DFT results

[PBE0] monoclinic ordered Sr2Zn0.5Cd0.5Bi2 (Cm, No. 8), (001) in-plane biaxial strain of +2.4%: E_strained − E_unstrained = 7.321 meV atom⁻¹, mean in-plane stress σ∥ (positive = tensile) = 1.382 GPa
[rev-vdW-DF2] orthorhombic AtCl2Li3 (Imm2, No. 44), (001) in-plane biaxial strain of +1.2%: E_strained − E_unstrained = 0.210 meV atom⁻¹, mean in-plane stress σ∥ (positive = tensile) = 0.093 GPa
[LDA] orthorhombic ordered Si0.5Ge0.25Sn0.25 (Fmm2, No. 42), uniaxially strained by +0.5% along [001]: E_strained − E_unstrained = 0.171 meV atom⁻¹, applied uniaxial stress (σ > 0 for tension) = 0.445 GPa
[PBEsol] rhombohedral ordered CdS0.25Se0.5Te0.25 (R3m, No. 160), (10-10) in-plane biaxial strain of -1%: E_strained − E_unstrained = 1.228 meV atom⁻¹, mean in-plane stress σ∥ (positive = tensile) = -0.698 GPa
[LDA] ZrSSe (P3m1), +3% biaxial strain in the (0001) plane, other dimensions held: E_strained − E_unstrained = 17.16 meV atom⁻¹, mean in-plane stress σ∥ (positive = tensile) = 4.190 GPa
[SevenNet-0 (machine-learned potential)] orthorhombic ordered Ga0.4Al0.6P0.8As0.2 (Imm2, No. 44), (010) in-plane biaxial strain of +2.4%: E_strained − E_unstrained = 10.14 meV atom⁻¹, mean in-plane stress σ∥ (positive = tensile) = 3.182 GPa
[r²SCAN+D3(BJ)] CdLa3O (Pm-3m), +2% uniaxial strain along [110], other dimensions held: E_strained − E_unstrained = 3.706 meV atom⁻¹, applied uniaxial stress (σ > 0 for tension) = 2.260 GPa
[PET-OMat-S (machine-learned potential)] wurtzite CdSe (P6_3mc, No. 186), (10-10) in-plane biaxial strain of +1%: E_strained − E_unstrained = 1.256 meV atom⁻¹, mean in-plane stress σ∥ (positive = tensile) = 0.664 GPa
[PET-MAD-S 1.6 (machine-learned potential)] monoclinic BiNa2SeTe3Y (Pm, No. 6), (010) in-plane biaxial strain of -2%: E_strained − E_unstrained = 5.091 meV atom⁻¹, mean in-plane stress σ∥ (positive = tensile) = -1.343 GPa
[r²SCAN+rVV10] rhombohedral ordered Cd0.2Zn0.8O (R3m, No. 160), (0001)-plane biaxial strain: +3%, cell clamped out of plane: E_strained − E_unstrained = 20.09 meV atom⁻¹, mean in-plane stress σ∥ (positive = tensile) = 8.092 GPa
[MS-PBEl] cubic SZn, (111) in-plane biaxial strain of +0.5% (remark: doubtful: the pseudopotential, basis or grid may have caused an error): E_strained − E_unstrained = 0.552 meV atom⁻¹, mean in-plane stress σ∥ (positive = tensile) = 0.908 GPa
[PET-MAD-S 1.6 (machine-learned potential)] triclinic CdHg5S2Se4 (P1, No. 1), (001) in-plane biaxial strain of +1%: E_strained − E_unstrained = 1.419 meV atom⁻¹, mean in-plane stress σ∥ (positive = tensile) = 0.745 GPa
[r2SCAN] ScAlN2 (P3m1), -0.75% uniaxial strain along [11-20]: E_strained − E_unstrained = 0.514 meV atom⁻¹, applied uniaxial stress (σ > 0 for tension) = -1.466 GPa
[HISS] orthorhombic CGe2Si2Zr (Imm2, No. 44), (100) in-plane biaxial strain of -1.5% (remark: doubtful): E_strained − E_unstrained = 6.801 meV atom⁻¹
[r²SCAN+rVV10] AcF2I (P-3m1), -0.8% uniaxial strain along [1-100]: E_strained − E_unstrained = 0.438 meV atom⁻¹, applied uniaxial stress (σ > 0 for tension) = -0.738 GPa
[PET-OMat-S (machine-learned potential)] SnSi3 (P3m1), -3% uniaxial strain along [0001], other dimensions held: E_strained − E_unstrained = 10.82 meV atom⁻¹, applied uniaxial stress (σ > 0 for tension) = -4.959 GPa